First-principles data

RPBE//r2SCAN+rVV10 gives the reaction HCl(g) → HCl(surface, split or whole) on initially bare Si0.5Ge0.5(100), with buckled dimers (p(2×2)), after adsorbing 0.8 HCl per nm² (surface unit cell of 1.23 nm²) (remark: r2SCAN+rVV10 missed its lab check on metals; one random arrangement of the alloy) a mean reaction energy between zero coverage and this coverage of -1.76 eV.

RPBE//r2SCAN+rVV10 gives the reaction H(surface) + HF(g) → F(surface) + H2(g) on Si(100)-(2×1):H (one H on each dimer atom) with 1.7 H per nm² replaced by F (surface unit cell of 1.18 nm²) (remark: r2SCAN+rVV10 missed its lab check on metals) a mean reaction energy between zero coverage and this coverage of -0.85 eV and a ΔEr averaged over the coverage interval starting at 0.8 nm⁻² and ending at this coverage of -0.85 eV.

RPBE//r2SCAN+rVV10 predicts that the reaction O(g) → O(surface) on O-covered Cu(111) at a coverage of 4.6 O atoms/nm², starting from the clean surface (surface unit cell of 0.66 nm²) (remark: r2SCAN+rVV10 missed its lab check) has a mean reaction energy between zero coverage and this coverage of -4.07 eV.

rev-vdW-DF2//r2SCAN+rVV10 predicts that the reaction HF(g) → HF(surface, split or whole) on rearranged form of fluorinated β-Ga2O3(010), with terminal F and bridging F, after adsorbing 2.9 HF per nm² (1.37 nm² cell) (remark: not checked against measurements; a rebuilt layer, which a real surface needn't reach) has a mean reaction energy between zero coverage and this coverage of -0.96 eV and a ΔEr averaged over the coverage interval starting at 1.5 nm⁻² and ending at this coverage of -1.06 eV.

RPBE//r2SCAN+rVV10 predicts that the reaction HF(g) → F(surface) + 1/2 H2(g) on TiN(111), with a full layer of O in the places of the next N, after adsorbing 6.5 F per nm² (0.93 nm² cell) (remark: not checked against measurements; a rebuilt layer, which a real surface needn't reach) has a mean reaction energy between zero coverage and this coverage of -0.75 eV.

r2SCAN+rVV10 predicts that the reaction HBr(g) → HBr(surface, split or whole) on initially clean (101̄0) facet of wurtzite-phase ZnO with HBr adsorbed to an areal density of 1.5 × 10¹⁴ cm⁻² (surface unit cell of 1.34 nm²) (remark: not checked against measurements) has a mean reaction energy between zero coverage and this coverage of -2.56 eV and a ΔEr averaged over the coverage interval starting at 0.7 nm⁻² and ending at this coverage of -2.70 eV.

rev-vdW-DF2//r2SCAN+rVV10 gives the reaction H(g) → H(surface) on H-covered Al(100) at a coverage of 0.8 H atoms/nm², starting from the clean surface (surface unit cell of 1.27 nm²) (remark: r2SCAN+rVV10 missed its lab check) a mean reaction energy between zero coverage and this coverage of -2.35 eV.

HSE06//r2SCAN+rVV10 predicts that the reaction OH(surface) + HCl(g) → Cl(surface) + H2O(g) on OH-covered m-HfO₂(1̄11) with 2.3 nm⁻² on-top and 2.3 nm⁻² bridge-bonded OH, after one-for-one Cl-for-OH exchange of 0.8 OH nm⁻² (surface unit cell of 1.31 nm²) (remark: not checked against measurements) has a mean reaction energy between zero coverage and this coverage of -0.41 eV.